Simulation summary

LAK on r2SCAN geometries gives an O atom (neighbours Zn at 1.90 Å (which has 4 O), Zn at 1.95 Å (3 O), Zn at 2.00 Å (4 O), Zn at 2.09 Å (5 O); 3.51 Å from the defect) at an O vacancy (charge +1; the missing O was bonded to 2 Ga and 1 Zn; nearest metals Ga at 2.3 Å, Zn at 2.7 Å, Ga at 3.2 Å, Ga at 3.3 Å and Zn at 3.5 Å) in InGaZnO4 in the amorphous state (remark: a learned potential made the glass; this form is never the stable one in HSE06) a net s spin on the atom (in its PAW sphere) of 0.005 electrons and a net p spin on the atom (in its PAW sphere) of 0.065 electrons.